formula	symmetry	system	functional	result
Nd7ThB48	I4/mmm	-	r2SCAN meta-GGA	E_f -0.54 eV/atom
YTh2H6	I4/mmm	spin-orbit: if heavy	the Boltzmann equation for a metal (r2SCAN, scaled by Ziman's formula, with PBEsol's spin-orbit correction)	ρ_ph(77 K) from Ziman's formula (r2SCAN, with any SOC correction) 1.95 μΩ-cm